Simulation summary

According to HSE06-D3(BJ)//r2SCAN+rVV10, the etch step (*O)3Si(OCH3) + HF(g) + HF(g) → (*O)3SiF + CH3OH(g) + HF(g) (HF replacing OCH3, with a second HF as the proton's relay) on α-cristobalite SiO2(101) with 4.9 OCH3 per nm² (cell area 1.63 nm²) (remark: not checked against measurements) has a co-adsorption energy of both molecules before reaction (negative if bound) of -0.94 eV, a reaction energy (from the separated reactants to the separated products) of -0.25 eV, a reaction energy (from the separated reactants to the adsorbed products, before desorption) of -1.32 eV and a desorption energy of both gaseous products of 1.06 eV. According to rev-vdW-DF2//r2SCAN+rVV10, the etch step (*N)2(*NH)Si(OH) + H2O(g) + NH3(g) → (*N)(*NH)Si(OH)2 + *NH + NH3(g) (H2O breaking the Si-N back bond (to *N), with NH3 as the proton's relay) on β-Si3N4(0001) with surface group densities of 6.0 nm⁻² for NH2 and 6.0 nm⁻² for NH (cell area 1.50 nm²) (remark: not checked against measurements) has a co-adsorption energy of both molecules before reaction (negative if bound) of -0.91 eV, a reaction energy (from the separated reactants to the separated products) of 1.03 eV, a reaction energy (from the separated reactants to the separated products, at the best site found) of 0.14 eV and a reaction energy (from the separated reactants to the adsorbed products, before desorption) of 0.75 eV.